| Formula | Symmetry | Case | Theory | Remark | Result |
|---|---|---|---|---|---|
| gas-phase dissociative electron attachment e⁻ + GeMe3(NCO) → GeMe3⁻ + NCO | - | - | r2SCAN-D4//ωB97X-D3(BJ) | not checked against measurements | 0 K thermochemical limit for the reaction 3.24 eV |
| a-In–Ga–Zn–O with cation ratio In:Ga:Zn = 5:1:3 | - | O atom (neighbours Ga at 1.86 Å (which has 4 O), In at 2.09 Å (4 O), In at 2.37 Å (6 O), In at 2.43 Å (6 O); 3.34 Å from the defect) at an O vacancy (charge +1; the missing O was bonded to 4 In; nearest metals In at 2.0 Å, In at 2.4 Å, In at 2.6 Å, In at 2.6 Å and Zn at 3.3 Å) | HSE06 on r2SCAN geometries | a learned potential made the glass; it may ionize in a larger cell | site-projected s spin magnetisation (PAW sphere) 0.007 electrons; p-electron spin moment of the atom within its PAW sphere 0.059 electrons |
| HfZrO4 | Pc | Mg on Hf's site, polar orthorhombic phase, Hf and Zr in alternate (001) planes, charge -1, spin 1/2, about C1 symmetry, nucleus: O with 1 Hf at 2.06 Å and 2 Zr at 2.06 to 2.16 Å, 2.83 Å from the atom with the most spin | DD-PBE0 on HSE06 geometries | - | isotropic hyperfine parameter a for ¹⁷O -3.54 MHz; b(¹⁷O) in A∥ = a + 2b -3.26 MHz; quadrupolar coupling constant χ of oxygen-17 -1.12 MHz; net spin within the atom's Voronoi cell 0.017 electrons |
| O at the Σ5 (210)[001] symmetric tilt grain boundary in bcc Mo | - | one solute atom per 0.89 nm² | RPBE | the same calculation in r2SCAN missed its lab check | E_seg,min (from a bulk Mo interstitial site, negative if bound) -2.42 eV |